PbTiSr2O6 in Amm2 by mBJ -> theoretical minimum direct band gap 2.754 eV
Ge2Ga2O5 in P-3m1 by HSE06@PBE -> theoretical minimum direct band gap 1.738 eV